amorphous ternary oxide containing indium and zinc in a mole ratio of 2 to 1, O atom (bonded to 2 In and 1 Zn; 3.24 Å from the defect) at two interstitial H from a split H2 (charge 0; as one H on metal and a hydroxyl; the metals nearest to either H are Zn at 1.8 Å, In at 2.0 Å, Zn at 2.5 Å, In at 2.6 Å and In at 2.6 Å); HSE06 on r2SCAN geometries (remark: such values missed their lab check; a learned potential made the glass); ¹⁷O QCC (C_Q): 5.02 MHz
wurtzite GaN alloyed with Li and Ta at 4.17% and 4.17% of the cation sites, respectively, fully relaxed, single Ga₄₄Li₂Ta₂N₄₈ SQS; hybrid DFT (HSE06) (remark: not checked against measurements); kt^2: 2.0 %
Ru(dmpd)2 adsorbed on Ru(0001) precovered with 10.1 H per nm², 1.59 nm² cell, dmpd: 2,4-dimethylpentadienyl; rev-vdW-DF2 (remark: this method missed its lab check on clean surfaces; the search may have missed a lower arrangement of the layer); adsorption energy (negative values indicate binding): -1.15 eV; adsorption energy difference from the bare surface (positive if weaker): 0.30 eV
reaction 3 MoBr4(g) + SiHCl3(g) + 11/2 H2(g) → Mo3Si(s) + 3/2 Br2(g) + 9 HBr(g) + 3 HCl(g); rev-vdW-DF2 (remark: this method missed its lab check, putting depositions too far uphill); E_elec(products) − E_elec(reactants): 4.77 eV; Gibbs free energy of reaction at 200 °C and 1 bar partial pressure of each gas: 2.30 eV; Gibbs free energy of reaction at 300 °C and 1 bar partial pressure of each gas: 1.81 eV; Gibbs free energy of reaction at 400 °C and 1 bar partial pressure of each gas: 1.34 eV
hydroxylated monoclinic HfO₂(1̄11) with 2.3 terminal OH and 2.3 bridging OH per nm², after 4.6 exchanges per nm² of OH for F, one impact of a neutral 50 eV Ar atom, normal incidence at 0 K, aimed 0.1 Å off the highest Hf, the path missing an F 0.6 Å above the top by 1.88 Å and an Hf 0.4 Å below the top by 0.10 Å; r2SCAN molecular dynamics (remark: the pseudopotentials make the closest collision's repulsion too high; one trajectory, not a mean); highest recoil energy among the slab's fluorine atoms: 0.66 eV
amorphous Ga₂O₃ (a-Ga₂O₃), Ga atom (bonded to 4 O at 1.84 to 1.86 Å) (the higher in coupling of 2 such), no defects, quench #7; LAK on r2SCAN geometries (remark: such values missed their lab check; a learned potential made the glass); C_Q (e²qQ/h) of ⁷¹Ga: 11.2 MHz
bare (11̄02)-oriented α-Al₂O₃ substrate, ordered monolayer of the thiol C8H18S (R-SH → RS* + H*, R = octyl, H* on a surface anion), areal density 4.11 nm⁻², 1-molecule supercell; BEEF-vdW on rev-vdW-DF2 geometries (remark: not checked against measurements); monolayer formation energy per molecule from the uncoated substrate and the vapor (negative values favorable): -1.52 eV
0.5 ML O(3-fold hollow)/Mo(110)-(2×1), O atom (in C13H17HfO; bonded to C and Hf, and to Mo of the surface) of reacted Hf(MeCp)2Me(OMe) (split into C13H17HfO (on Mo and O) and CH3 (on Mo)), surface coverage 0.55 nm⁻²; RPBE ΔSCF on r2SCAN+rVV10 geometries (remark: not checked against measurements; other products may be lower); core-level O 1s binding-energy shift (relative to O bonded to C and Hf in gaseous Hf(MeCp)2Me(OMe), after adding the adsorbate-free surface's work function): 0.09 eV
Hf (P63/mmc), Rh migration by the interstitial mechanism; DFT (r2SCAN) (remark: this method missed its lab check); highest transition-state energy, with the substitutional dopant as the zero of energy: 1.71 eV
diffusion of the interstitial O along the coincidence interface of Si-terminated CoSi2(111) with Ru(0001), 7:13 surface unit cells, twist angle 5.2°, in-plane strain in Ru of 2% and 2%; RPBE (remark: the same calculation in r2SCAN missed its lab check; an idealized interface); ΔEm ([1̄01]): 1.48 eV; ΔEm ([12̄1]): 1.48 eV; lowest-direction migration energy relative to bulk: 0.60 eV; migration barrier in the easiest direction minus the bulk's, plus the segregation energy: -0.21 eV
adsorbate-free hexagonal-phase La₂O₃(0001), ordered monolayer of the phosphonic acid C8H19O3P (R-PO(OH)2 → RPO3H* + H*, R = octyl, H* on a surface anion), areal density 2.99 nm⁻², 2-molecule supercell; optB88-vdW on rev-vdW-DF2 geometries (remark: not checked against measurements; protons moved, so the layer isn't quite the equation's product; includes a rearrangement of the surface); monolayer formation energy per molecule from the uncoated substrate and the vapor (negative values favorable): -4.51 eV
initially clean Cu(110) surface with Br at a coverage of 2.8 × 10¹⁴ cm⁻², recoil ejection of Br from the surface, one trajectory with 3.941 eV imparted along the outward normal to the topmost atom, Br, held to the surface by 2 Br-Cu bonds, 0.72 nm² surface cell at 0 K; r2SCAN molecular dynamics; out-of-plane kinetic energy of the bromine atom at 17.18 fs: 3.31 eV; out-of-plane kinetic energy of the bromine atom at 37.69 fs: 2.32 eV; out-of-plane kinetic energy of the bromine atom at 62.6 fs: 1.52 eV; out-of-plane kinetic energy of the bromine atom at 87.82 fs: 1.08 eV; out-of-plane kinetic energy of the bromine atom at 123.06 fs: 0.79 eV; out-of-plane kinetic energy of the bromine atom at 158.93 fs: 0.67 eV